DFT results

Q: What does HSEsol give for ordered Ba1.75Sr0.25GeAs2 in P1, #1 (remark: doubtful: it includes the strain energy of another functional's geometry)?
A: The energy of mixing from Ba2GeAs2 and Sr2GeAs2 in the P21/c structure is 1.744 meV/atom.

Task: estimate the mBEEF result for As2 Ba1 Ge1 Sr1 in P2_1, #4 (remark: doubtful: it includes the strain energy of another functional's geometry).
Answer: energy of mixing from Ba2GeAs2 and Sr2GeAs2 in the P21/c structure 7.662 meV/atom